Calculated properties

crystal & symmetry & method & remark & photon energy at which the direct absorption coefficient reaches 1 μm⁻¹ [eV] & calculated blueshift of the absorption onset from the bandgap [eV] & photon energy at which the direct absorption coefficient reaches 10 μm⁻¹ [eV] & direct absorption coefficient at 589 nm [per μm] & ideal solar cell efficiency η (thickness L = 0.5 μm, direct absorption) [%] \\
\hline
LaPb$_2$TlBr$_8$ & No. 10 & r²SCAN+rVV10 shifted to the HSE06 gap & - & 3.84 & 0.39 & 4.27 & 0.00 & 0.2 \\
C$_9$H$_{11}$FN$_2$O$_5$ & No. 4 & r²SCAN+rVV10 shifted to the HSE06 gap & - & 4.62 & 0.00 & 4.64 & 0.00 & 0.0 \\
KNaMnCl4 & P21/m & r²SCAN+U+rVV10 shifted to the HSE06 gap & - & 5.66 & 0.36 & 6.56 & 0.00 & 0.0 \\
PmKO$_2$ & No. 166 & r²SCAN shifted to the HSE06 gap & 4f levels left out & 5.33 & 0.12 & 5.55 & 0.00 & 0.0 \\
YBaF$_5$ & No. 123 & r²SCAN shifted to the HSE06 gap & - & 9.18 & 0.42 & 9.43 & 0.00 & 0.0 \\
Gd2Mo3O12 & Pba2 & r²SCAN shifted to the HSE06 gap & - & 5.23 & 0.13 & 5.56 & 0.00 & 0.0 \\
GeS2 & Ibam & r²SCAN+rVV10 shifted to the HSE06 gap & - & 3.76 & 0.73 & 4.15 & 0.00 & 0.6 \\
C$_{12}$H$_8$CuN$_{10}$ & No. 14 & r²SCAN+rVV10 shifted to the HSE06 gap & - & 4.44 & 0.44 & 5.22 & 0.00 & 0.0 \\
Cm$_2$Ta$_2$O$_7$Cl$_2$ & No. 12 & r²SCAN shifted to the HSE06 gap & - & 4.73 & 0.26 & 5.42 & 0.00 & 0.0 \\
C10H10N6O & C2/c & r²SCAN+rVV10 shifted to the HSE06 gap & - & 4.34 & 0.00 & 4.40 & 0.00 & 0.0 \\
RbHIBr & No. 6 & r²SCAN+rVV10 shifted to the HSE06 gap & - & 5.04 & 0.20 & 5.17 & 0.00 & 0.0 \\
PdNa$_2$P$_2$O$_7$ & No. 15 & r²SCAN shifted to the HSE06 gap & - & 3.90 & 0.20 & 5.58 & 0.00 & 0.1 \\
PdZnTl$_2$F$_6$ & No. 123 & r²SCAN shifted to the HSE06 gap & - & 3.66 & 0.07 & 3.84 & 0.00 & 0.7 \\
MgCs$_2$I$_2$Br$_2$ & No. 139 & r²SCAN shifted to the HSE06 gap + SOC & - & 4.13 & 0.30 & 5.38 & 0.00 & 0.0 \\
FrBi4F13 & I-4 & r²SCAN shifted to the HSE06 gap + SOC & - & 5.85 & 0.18 & 5.96 & 0.00 & 0.0 \\
Ni$_3$MgCa$_4$Si$_8$O$_{24}$ & No. 5 & r²SCAN+U shifted to the HSE06 gap & - & 6.08 & 0.04 & 7.23 & 0.00 & 0.0 \\
CsLaMgSe3 & #63 & r²SCAN+rVV10 shifted to the HSE06 gap & - & 3.49 & 0.12 & 3.83 & 0.00 & 1.3 \\
LiKCsCl$_3$ & No. 63 & r²SCAN+rVV10 shifted to the HSE06 gap & - & 6.61 & 0.07 & 7.38 & 0.00 & 0.0 \\
VLiCs$_2$O$_4$ & No. 36 & r²SCAN shifted to the HSE06 gap & - & 5.70 & 0.07 & 5.76 & 0.00 & 0.0 \\
C$_{14}$H$_{14}$Zr & No. 9 & r²SCAN+rVV10 shifted to the HSE06 gap & - & 4.38 & 0.07 & 4.58 & 0.00 & 0.0 \\
C$_{12}$H$_{24}$B$_2$F$_8$Na$_5$NdO$_{21}$ & No. 155 & r²SCAN+rVV10 shifted to the HSE06 gap & 4f levels left out & 7.20 & 0.22 & 7.42 & 0.00 & 0.0 \\
indium phosphate & No. 141 & r²SCAN shifted to the HSE06 gap & - & 6.35 & 1.21 & 6.77 & 0.00 & 0.0 \\
C10H9NO6Zn & P-1 & r²SCAN+rVV10 shifted to the HSE06 gap & - & 4.67 & 0.06 & 4.91 & 0.00 & 0.0 \\
KNaPdF6 & P312 & r²SCAN shifted to the HSE06 gap & - & 4.77 & 0.09 & 6.44 & 0.00 & 0.0 \\
Tl$_2$Ge$_3$Br$_8$ & No. 12 & r²SCAN+rVV10 shifted to the HSE06 gap & - & 3.10 & 0.21 & 3.55 & 0.00 & 3.5 \\
AlSHSe & No. 8 & r²SCAN+rVV10 shifted to the HSE06 gap & - & 4.01 & 0.91 & 4.91 & 0.00 & 0.9 \\
Tb$_3$CeNa$_4$S$_8$ & No. 166 & r²SCAN shifted to the HSE06 gap & 4f levels left out & 3.07 & 0.30 & 5.47 & 0.00 & 3.3 \\
thorium nitride chloride & No. 129 & r²SCAN shifted to the HSE06 gap & - & 4.63 & 1.01 & 4.98 & 0.00 & 0.0 \\
Sr$_2$TeAt$_2$ & No. 164 & r²SCAN shifted to the HSE06 gap + SOC & - & 3.15 & 0.52 & 3.36 & 0.00 & 2.7 \\
InPbIO$_6$ & No. 149 & r²SCAN shifted to the HSE06 gap & - & 3.44 & 0.38 & 3.77 & 0.00 & 1.3 \\
LaRb$_3$F$_6$ & No. 12 & r²SCAN shifted to the HSE06 gap & - & 8.26 & 0.45 & 9.22 & 0.00 & 0.0 \\
C13H8AuN3S2 & No. 5 & r²SCAN+rVV10 shifted to the HSE06 gap & - & 3.14 & 0.05 & 3.59 & 0.00 & 2.9 \\